{"compound": "bare w-ZnO(10-10)", "system": "Si atom (in C4H13N2Si; bonded to H and 2 N, and to O of the surface) of the adsorbed product of the step SiH(NMe2)3 → SiH(NMe2)2* + NMe2*, adsorption density 0.75 nm⁻²", "method": "HSE06 ΔSCF on r2SCAN+rVV10 geometries", "remark": "its lab check passed, but had no case like this; the product may have lower forms", "Si 2p3/2 BE (vs. E_vac of the adsorbate-free surface, one-point calibration to experiment) [eV]": 107.30}
{"compound": "bare, unpassivated (001) surface of the monoclinic polymorph of HfO2", "system": "Si atom (bonded to 3 H and N; one of 2 alike) of intact adsorbed trisilylamine, adsorption density 0.95 nm⁻²", "method": "PBEsol ΔSCF on r2SCAN+rVV10 geometries", "remark": "its lab check passed, but had no case like this; the surface is metastable, as it has a lower form; at best metastable, as a reacted form is lower; a bond of the surface opens", "Si 2p3/2 BE (vs. E_vac of the adsorbate-free surface, one-point calibration to experiment) [eV]": 106.54}
{"compound": "bare β-Si3N4(0001)", "system": "Si atom (in C8H21N2Si; bonded to H and 2 N, and to N of the surface) of reacted SiH2(NEt2)2 (split into C8H21N2Si (on N and Si) and H (on Si)), coverage 0.67 per nm²", "method": "HSE06 ΔSCF on r2SCAN+rVV10 geometries", "remark": "its lab check passed, but had no case like this; the surface is metastable, as it has a lower form; other products may be lower", "Si 2p3/2 BE (vs. E_vac of the adsorbate-free surface, one-point calibration to experiment) [eV]": 107.57, "binding energy offset of the silicon 2p3/2 photoemission peak from the substrate's own peak [eV]": 0.75}
{"compound": "(2×2) adatom and rest-atom reconstruction of bare Si(111)", "system": "surface Si atom (bonded to 3 Si, and to Al of the adsorbate; 1.0 Å below the adsorbate-free surface's top heavy atom; one of 2 alike) beside reacted AlMe3 (split into C2H6Al (on Si) and CH3 (on Si)), adsorption density 0.65 nm⁻²", "method": "PBEsol ΔSCF on r2SCAN+rVV10 geometries", "remark": "its lab check passed, but had no case like this; the real surface's full reconstruction is left out; other products may be lower", "Si 2p3/2 BE (vs. E_vac of the adsorbate-free surface, one-point calibration to experiment) [eV]": 103.65, "binding energy offset of the silicon 2p3/2 photoemission peak from the substrate's own peak [eV]": -0.58}
{"compound": "Ru(0001), with a full layer of H in fcc hollows", "system": "Si atom (in a molecule with no bond to the surface; bonded to 2 N and 2 C) of intact adsorbed SiMe2(NMe2)2, coverage 0.99 per nm²", "method": "PBEsol ΔSCF on r2SCAN+rVV10 geometries", "remark": "its lab check passed, but had no case like this; at best metastable, as a reacted form is lower; the hole is probably overscreened in this small cell", "Si 2p3/2 binding energy (referenced to the Fermi level, calibrated to one measured line) [eV]": 100.66}
{"compound": "bare C54-phase TiSi2(001)", "system": "surface Si atom (bonded to 2 Si and 4 Ti, and to Si of the adsorbate; 0.1 Å above the adsorbate-free surface's top heavy atom; one of 2 alike) beside intact adsorbed SiF2, adsorption density 0.64 nm⁻²", "method": "PBEsol ΔSCF on r2SCAN+rVV10 geometries", "remark": "its lab check passed, but had no case like this; the thin slab distorts; the surface is metastable, as it has a lower form; a bond of the surface opens", "Si 2p3/2 binding energy (referenced to the Fermi level, calibrated to one measured line) [eV]": 99.23, "binding energy offset of the silicon 2p3/2 photoemission peak from the substrate's own peak [eV]": 0.07}
{"compound": "bare diamond(100), with symmetric dimers (2×1)", "system": "Si atom (in SiH3; bonded to 3 H, and to C of the surface) of reacted SiH4 (split into SiH3 (on C) and H (on C)), coverage 0.99 per nm²", "method": "PBEsol ΔSCF on r2SCAN+rVV10 geometries", "remark": "its lab check passed, but had no case like this; other products may be lower", "Si 2p3/2 BE (vs. E_vac of the adsorbate-free surface, one-point calibration to experiment) [eV]": 105.90}
{"compound": "siloxane-terminated α-quartz SiO2(0001) surface", "system": "surface Si atom (bonded to 4 O, and to N of the adsorbate; 0.1 Å above the adsorbate-free surface's top heavy atom) beside the adsorbed product of the step Hf(NEtMe)4 → Hf(NEtMe)3* + NEtMe*, adsorption density 0.70 nm⁻²", "method": "r2SCAN ΔSCF on r2SCAN+rVV10 geometries", "remark": "its lab check passed, but had no case like this; the product may have lower forms", "Si 2p3/2 BE (vs. E_vac of the adsorbate-free surface, one-point calibration to experiment) [eV]": 108.37, "binding energy offset of the silicon 2p3/2 photoemission peak from the substrate's own peak [eV]": -0.61, "Si 2p3/2 initial-state shift vs. the substrate line [eV]": -0.08, "relaxation contribution to the Si 2p3/2 chemical shift with respect to the substrate peak [eV]": -0.53}
{"compound": "pristine Ta(110)", "system": "Si atom (bonded to N and 3 C) of intact adsorbed SiMe3(NMe2), adsorption density 0.81 nm⁻²", "method": "RPBE ΔSCF on r2SCAN+rVV10 geometries", "remark": "its lab check passed, but had no case like this", "Si 2p3/2 binding energy (referenced to the Fermi level, calibrated to one measured line) [eV]": 101.32}
{"compound": "pristine Ir(111)", "system": "Si atom (in C8H20N2Si; bonded to 2 N, and to 2 Ir of the surface) of reacted SiH2(NEt2)2 (split into C8H20N2Si (on Ir) and 2 × H (on Ir)), adsorption density 0.63 nm⁻²", "method": "RPBE ΔSCF on r2SCAN+rVV10 geometries", "remark": "its lab check passed, but had no case like this; other products may be lower", "Si 2p3/2 binding energy (referenced to the Fermi level, calibrated to one measured line) [eV]": 100.30}
{"compound": "pristine W(110)", "system": "Si atom (bonded to 4 O, and to W of the surface) of intact adsorbed Si(OEt)4, adsorption density 0.88 nm⁻²", "method": "PBEsol ΔSCF on r2SCAN+rVV10 geometries", "remark": "its lab check passed, but had no case like this; partly dissociated, with a bond stretched by over 18%; at best metastable, as a reacted form is lower", "Si 2p3/2 binding energy (referenced to the Fermi level, calibrated to one measured line) [eV]": 101.60}
{"compound": "pristine Pd(111)", "system": "Si atom (in Cl2Si; bonded to 2 Cl, and to 3 Pd of the surface) of reacted SiH2Cl2 (split into Cl2Si (on Pd) and 2 × H (on Pd)), adsorption density 0.95 nm⁻²", "method": "RPBE ΔSCF on r2SCAN+rVV10 geometries", "remark": "its lab check passed, but had no case like this; other products may be lower", "Si 2p3/2 binding energy (referenced to the Fermi level, calibrated to one measured line) [eV]": 100.59}
{"compound": "clean 4H-SiC (11-20)", "system": "surface Si atom (bonded to 3 C, and to O of the adsorbate; 0.1 Å below the adsorbate-free surface's top heavy atom) beside intact adsorbed acetylacetone (enol), adsorption density 0.93 nm⁻²", "method": "PBEsol ΔSCF on r2SCAN+rVV10 geometries", "remark": "at best metastable, as a reacted form is lower", "Si 2p3/2 BE (vs. E_vac of the adsorbate-free surface, one-point calibration to experiment) [eV]": 105.52, "binding energy offset of the silicon 2p3/2 photoemission peak from the substrate's own peak [eV]": -0.05}
{"compound": "clean Si-Co-Si trilayer-terminated CoSi2(111)", "system": "surface Si atom (bonded to 3 Co and 3 Si, and to Si of the adsorbate; level with the adsorbate-free surface's top heavy atom) beside intact adsorbed SiI4, adsorption density 0.91 nm⁻²", "method": "RPBE ΔSCF on r2SCAN+rVV10 geometries", "remark": "its lab check passed, but had no case like this; at best metastable, as a reacted form is lower", "Si 2p3/2 binding energy (referenced to the Fermi level, calibrated to one measured line) [eV]": 99.20, "binding energy offset of the silicon 2p3/2 photoemission peak from the substrate's own peak [eV]": -0.29}
{"compound": "clean, dimerized Si0.5Ge0.5(100) with p(2x2) dimer buckling", "system": "surface Si atom (bonded to 3 Ge, and to Ru of the adsorbate; 0.4 Å below the adsorbate-free surface's top heavy atom) beside intact adsorbed RuCp2, adsorption density 0.82 nm⁻²", "method": "r2SCAN ΔSCF on r2SCAN+rVV10 geometries", "remark": "its lab check passed, but had no case like this; one random arrangement of the alloy; partly dissociated, with a bond stretched by over 18%", "Si 2p3/2 BE (vs. E_vac of the adsorbate-free surface, one-point calibration to experiment) [eV]": 104.13, "binding energy offset of the silicon 2p3/2 photoemission peak from the substrate's own peak [eV]": -0.08, "Si 2p3/2 initial-state shift vs. the substrate line [eV]": 0.04, "relaxation contribution to the Si 2p3/2 chemical shift with respect to the substrate peak [eV]": -0.12}
{"compound": "(0001)-oriented AlN with three-quarters of a monolayer of fluorine atoms, referenced to the topmost aluminum layer", "system": "Si atom (bonded to 2 H and 2 Cl) of intact adsorbed SiH2Cl2, adsorption density 1.00 nm⁻²", "method": "HSE06 ΔSCF on r2SCAN+rVV10 geometries", "remark": "its lab check passed, but had no case like this; the slab has an unscreened polarization field; the slab's own field lowers the top's lines by roughly 0.55 eV against the substrate's; at best metastable, as a reacted form is lower; a bond of the surface opens", "Si 2p3/2 BE (vs. E_vac of the adsorbate-free surface, one-point calibration to experiment) [eV]": 109.02}
{"compound": "pristine MgO (100) facet", "system": "Si atom (bonded to 2 H and 2 N, and to O of the surface) of intact adsorbed SiH2(NHtBu)2, adsorption density 0.71 nm⁻²", "method": "HSE06 ΔSCF on r2SCAN+rVV10 geometries", "remark": "its lab check passed, but had no case like this", "Si 2p3/2 BE (vs. E_vac of the adsorbate-free surface, one-point calibration to experiment) [eV]": 105.52}
{"compound": "zinc-blende ZnS(110) with one H2S per outermost Zn, two thirds intact and one third as SH + H", "system": "Si atom (in Cl5Si2; bonded to 2 Cl and Si, and to S of the surface) of the adsorbed product of the step S-H* + Si2Cl6 → S-Si(SiCl3)Cl2* + HCl (SiCl3 = trichlorosilyl), adsorption density 0.82 nm⁻²", "method": "PBEsol ΔSCF on r2SCAN+rVV10 geometries", "remark": "its lab check passed, but had no case like this; the surface is metastable, as it has a lower form; the product may have lower forms", "Si 2p3/2 BE (vs. E_vac of the adsorbate-free surface, one-point calibration to experiment) [eV]": 106.83}
{"compound": "(111) surface of TiN with a full NH overlayer where the next nitrogen layer would lie", "system": "Si atom (in SiH3; bonded to 3 H, and to N of the surface) of the adsorbed product of the step N-H* + SiH3(NiPr2) → N-SiH3* + HNiPr2, adsorption density 1.08 nm⁻²", "method": "PBEsol ΔSCF on r2SCAN+rVV10 geometries", "remark": "its lab check passed, but had no case like this; an idealized termination; the product may have lower forms; the hole is probably overscreened in this small cell", "Si 2p3/2 binding energy (referenced to the Fermi level, calibrated to one measured line) [eV]": 100.94}
{"compound": "pristine Cu2O (111) facet", "system": "Si atom (in Cl4Si2; bonded to 2 Cl and Si, and to O of the surface; one of 2 alike) of reacted Si2Cl6 (split into Cl4Si2 (on Cu and O) and 2 × Cl (on Cu)), adsorption density 0.81 nm⁻²", "method": "PBEsol ΔSCF on r2SCAN+rVV10 geometries", "remark": "its lab check passed, but had no case like this; another termination may be more stable; the surface is metastable, as it has a lower form; other products may be lower; less sure, as electrons probably drifted into a level that the hole pulls down", "Si 2p3/2 BE (vs. E_vac of the adsorbate-free surface, one-point calibration to experiment) [eV]": 107.01}
{"compound": "uncovered, distorted (100) face of TaN in its cubic phase", "system": "Si atom (bonded to 3 Cl, and to Ta of the surface) of intact adsorbed Si2Cl6, adsorption density 0.65 nm⁻²", "method": "PBEsol ΔSCF on r2SCAN+rVV10 geometries", "remark": "its lab check passed, but had no case like this; the thin slab distorts; the surface is metastable, as it has a lower form; partly dissociated, with a bond stretched by over 18%; the slab is probably too thin, so it may be 0.4 eV off", "Si 2p3/2 binding energy (referenced to the Fermi level, calibrated to one measured line) [eV]": 101.95}
{"compound": "bare Pt(111)", "system": "Si atom (in C5H16NSi2; bonded to N and 3 C) of reacted SiMe3(NHSiMe3) (split into C5H16NSi2 (on Pt) and CH3 (on Pt)), coverage 0.94 per nm²", "method": "RPBE ΔSCF on r2SCAN+rVV10 geometries", "remark": "its lab check passed, but had no case like this; other products may be lower", "Si 2p3/2 binding energy (referenced to the Fermi level, calibrated to one measured line) [eV]": 100.48}
{"compound": "bare Mo(110)", "system": "Si atom (bonded to 4 Mo of the surface) of reacted SiI4 (split into Si (on Mo) and 4 × I (on Mo)), coverage 0.89 per nm²", "method": "RPBE ΔSCF on r2SCAN+rVV10 geometries", "remark": "its lab check passed, but had no case like this; other products may be lower", "Si 2p3/2 binding energy (referenced to the Fermi level, calibrated to one measured line) [eV]": 98.28}
{"compound": "clean (010) face of orthorhombic NiSi (Pnma, shortest axis b)", "system": "surface Si atom (bonded to 4 Ni and Si, and to N of the adsorbate; 0.1 Å above the adsorbate-free surface's top heavy atom; one of 2 alike) beside intact adsorbed ZrCp(NMe2)3, adsorption density 0.44 nm⁻²", "method": "RPBE ΔSCF on r2SCAN+rVV10 geometries", "remark": "its lab check passed, but had no case like this; the thin slab distorts; the surface is metastable, as it has a lower form; partly dissociated, with a bond stretched by over 18%", "Si 2p3/2 binding energy (referenced to the Fermi level, calibrated to one measured line) [eV]": 99.79, "binding energy offset of the silicon 2p3/2 photoemission peak from the substrate's own peak [eV]": 0.12}
{"compound": "hydroxylated α-Al2O3(0001), with 15.3 bridging OH per nm²", "system": "Si atom (in a molecule with no bond to the surface; bonded to 3 O and C) of intact adsorbed (3-aminopropyl)triethoxysilane, coverage 0.73 per nm²", "method": "HSE06 ΔSCF on r2SCAN+rVV10 geometries", "remark": "its lab check passed, but had no case like this", "Si 2p3/2 BE (vs. E_vac of the adsorbate-free surface, one-point calibration to experiment) [eV]": 106.72}